Calculated properties

BaLa₂PdO₅ in P4/mbm, No. 127, K incorporated on the Ba sublattice, in the growth that favours it most
functional: r2SCAN with HSE06 band edges
remark: further charges may be stable
formation energy with Fermi level in mid gap: -0.63 eV

wurtsalt ZnZrN₂ in P3m1, No. 156, Nb incorporated on the Zr sublattice, in equilibrium with the phases into which the crystal would decompose
functional: r2SCAN with HSE06 band edges
remark: further charges may be stable
formation energy with Fermi level in mid gap: 0.42 eV

K₃VO₃S in P2₁/m, No. 11, S interstitial, in the growth that favours it most
functional: r2SCAN with HSE06 band edges
formation energy with Fermi level in mid gap: 1.31 eV

tetragonal scheelite bismuth orthovanadate in I4₁/a, No. 88, Si incorporated on the vanadium sublattice, in the growth that favours it most
functional: r2SCAN with HSE06 band edges
remark: further charges may be stable
formation energy with Fermi level in mid gap: 0.62 eV

RbBe₂P₃O₁₀ in C2/c, No. 15, Ba incorporated on the Rb sublattice, in the growth that favours it most
functional: r2SCAN with HSE06 band edges
formation energy with Fermi level in mid gap: 0.38 eV

CuAuGa₂O₄ in P-6m2, No. 187, Mg incorporated on the Ga sublattice, in the growth that favours it most
functional: r2SCAN with HSE06 band edges
formation energy with Fermi level in mid gap: -0.18 eV

BaAgSF in P4/nmm, No. 129, S on the F site, in the growth that favours it most
functional: r2SCAN with HSE06 band edges
formation energy with Fermi level in mid gap: 1.79 eV

BaSr₂O₃ in Immm, No. 71, H interstitial defect, in the growth that favours it most
functional: r2SCAN with HSE06 band edges
formation energy with Fermi level in mid gap: 0.82 eV

orthorhombic perovskite calcium titanium oxide, Cl incorporated on the O sublattice, site 4c at 0.48 0.25 0.58, in the growth that favours it most
functional: r2SCAN with HSE06 band edges
remark: further charges may be stable; By its imaginary polar vibration the perfect crystal would distort at 0 K, and these numbers are for the undistorted form
formation energy with Fermi level in mid gap: 0.40 eV

double perovskite lanthanum magnesium titanate, Mn incorporated on the Mg sublattice, in the growth that favours it most
functional: r2SCAN with HSE06 band edges
remark: further charges may be stable
formation energy with Fermi level in mid gap: -1.05 eV

BaLaAgSe₂S in Cmcm, No. 63, Gd incorporated on the La sublattice, in the growth that favours it most
functional: r2SCAN+rVV10 with HSE06 band edges
formation energy with Fermi level in mid gap: -0.03 eV

Tm₄O₄(BO₃)Cl in P2₁/c, No. 14, Mg incorporated on the Tm sublattice, site 4e at 0.32 0.61 0.78, in the growth that favours it most
functional: r2SCAN with HSE06 band edges
remark: further charges may be stable
formation energy with Fermi level in mid gap: 0.19 eV

kyanite (Al2SiO5) in P-1, Si on Al's site, site 2i at 0.04 0.32 0.3, in the growth that favours it most
functional: r2SCAN with HSE06 band edges
formation energy with Fermi level in mid gap: 0.62 eV

Y₃CuO₆ in P-1, No. 2, Hf incorporated on the Y sublattice, site 1a at 0 0 0, in equilibrium with the phases into which the crystal would decompose
functional: r2SCAN with HSE06 band edges
remark: further charges may be stable
formation energy with Fermi level in mid gap: 0.07 eV

Ca₃ZrSi₂O₉ in P2₁/c, No. 14, Ca on the Zr site, in the growth that favours it most
functional: r2SCAN with HSE06 band edges
formation energy with Fermi level in mid gap: 0.35 eV

SrCuAs in P6₃/mmc, No. 194, Gd incorporated on the Sr sublattice, in the growth that favours it most
functional: r2SCAN with HSE06 band edges
remark: further charges may be stable
formation energy with Fermi level in mid gap: 1.06 eV

Ba₄Nb₂TeO₁₂ in R3m, No. 160, Ti incorporated on the Nb sublattice, site 3a at 0 0 0.29, in the growth that favours it most
functional: r2SCAN with HSE06 band edges
formation energy with Fermi level in mid gap: 0.09 eV

Sr₃GaN₃ in P6₃/m, No. 176, O incorporated on the N sublattice, in the growth that favours it most
functional: r2SCAN with HSE06 band edges
remark: further charges may be stable
formation energy with Fermi level in mid gap: 0.10 eV

tungsten dioxydichloride in Pmc2₁, No. 26, F incorporated on the O sublattice, site 2a at 0 0.49 0.48, in equilibrium with the phases into which the crystal would decompose
functional: r2SCAN+rVV10 with HSE06 band edges
remark: further charges may be stable; Its formation energy is below zero at every Fermi level, so either the crystal takes up this defect in bulk, or a competing phase that would limit it isn't listed
formation energy with Fermi level in mid gap: -0.91 eV

K2NiF4-type strontium orthotitanate, Nb incorporated on the Ti sublattice, in the growth that favours it most
functional: r2SCAN with HSE06 band edges
remark: further charges may be stable; Its formation energy is below zero at every Fermi level, so either the crystal takes up this defect in bulk, or a competing phase that would limit it isn't listed
formation energy with Fermi level in mid gap: -1.86 eV

Sr₂TeF₂ in I4/mmm, No. 139, O incorporated on the F sublattice, in the growth that favours it most
functional: r2SCAN with HSE06 band edges
formation energy with Fermi level in mid gap: -0.85 eV

In2(CN2)3 in R-3c, Cr on In's site, in equilibrium with the phases into which the crystal would decompose
functional: r2SCAN with HSE06 band edges
remark: further charges may be stable
formation energy with Fermi level in mid gap: 0.57 eV

MgSn₂O₅ in Cmcm, No. 63, Sb incorporated on the Sn sublattice, in the growth that favours it most
functional: r2SCAN with HSE06 band edges
remark: further charges may be stable
formation energy with Fermi level in mid gap: -0.88 eV

BaMgO₂ in P4/nmm, No. 129, Cl incorporated on the O sublattice, site 2c at 0.25 0.25 0.66, in the growth that favours it most
functional: r2SCAN with HSE06 band edges
remark: further charges may be stable
formation energy with Fermi level in mid gap: 0.24 eV

cotunnite hafnium dioxide in Pnma, No. 62, N incorporated on the O sublattice, site 4c at 0.48 0.25 0.84, in the growth that favours it most
functional: r2SCAN with HSE06 band edges
remark: further charges may be stable
formation energy with Fermi level in mid gap: 1.83 eV

YBiO₄ in P2/c, No. 13, W incorporated on the Bi sublattice, in equilibrium with the phases into which the crystal would decompose
functional: r2SCAN with HSE06 band edges
remark: further charges may be stable
formation energy with Fermi level in mid gap: -0.64 eV

HfV2O7 in Pa-3, Si on V's site, in the growth that favours it most
functional: r2SCAN with HSE06 band edges
remark: further charges may be stable
formation energy with Fermi level in mid gap: 1.49 eV

Mg2NbN3 in C2/c, S on N's site, site 4e at 0 0.1 0.25, in the growth that favours it most
functional: r2SCAN with HSE06 band edges
remark: further charges may be stable
formation energy with Fermi level in mid gap: 1.73 eV

MgCd₃O₄ in P-43m, No. 215, Mg on the Cd site, in the growth that favours it most
functional: r2SCAN with HSE06 band edges
formation energy with Fermi level in mid gap: 0.20 eV

InGa7N8 in Cm, Mg on In's site, in equilibrium with the phases into which the crystal would decompose
functional: r2SCAN with HSE06 band edges
formation energy with Fermi level in mid gap: 0.43 eV

ZnInGaO4 in R3m, H on O's site, site 3a at 0 0 0.36, in the growth that favours it most
functional: r2SCAN with HSE06 band edges
remark: further charges may be stable
formation energy with Fermi level in mid gap: -0.04 eV

BaLa₂Sc₂O₇ in P4₂/mnm, No. 136, K incorporated on the Ba sublattice, in the growth that favours it most
functional: r2SCAN with HSE06 band edges
formation energy with Fermi level in mid gap: -0.63 eV